Calculated properties

- tetragonal ScPd<sub>2</sub>Au in P4/mmm: PBEsol volume 15.8 Å³ per atom
- tetragonal Mn<sub>3</sub>FeRh<sub>2</sub> in P4/mmm: PBEsol volume 12.4 Å³ per atom
- rhombohedral Sn<sub>3</sub>Ge<sub>4</sub> in R-3m: r2SCAN volume 28.0 Å³ per atom
- hexagonal Mg<sub>3</sub>PtAl<sub>3</sub>Ge<sub>2</sub> in P-62m: PET-OMAD-S (machine-learned potential) volume 17.4 Å³ per atom
- ZrAgGe2 in P4/nmm: HSE12s volume 18.0 Å³ per atom
- orthorhombic In<sub>4</sub>GaP<sub>4</sub>Sb in Imm2, P = 6 GPa: HSE06 volume 24.3 Å³ per atom
- Sn4SSeTe2 in Pmm2: HSE06 volume 29.5 Å³ per atom
- tetragonal MgTi<sub>2</sub>Sn in P4/mmm: revTPSS volume 18.3 Å³ per atom